Calculated properties

formula  system  method  remark  Cl 2p3/2 core-level binding energy (CLBE, from the surface's pre-adsorption vacuum level, aligned to one measured peak) [eV]
aminated monoclinic HfO2(001) (bridging NH2: 3.8 nm⁻², bridging OH: 3.8 nm⁻²)  Cl atom (bonded to Mo, and to Hf of the surface; accepting an H bond from N) of intact adsorbed MoO2Cl2, coverage = 0.95/nm2  HSE06 ΔSCF on r2SCAN+rVV10 geometries  its lab check passed, but had no case like this; the surface is metastable, as it has a lower form  202.82